First-principles data

r2SCAN meta-GGA run on Sr2Rh5Zn5 (Pmmm), neutral Rh monovacancy (VRh) (next to 3 Rh and 5 Zn), 24-site supercell, all Δμ = 0 relative to the elemental phases finished: E_f = 1.4 eV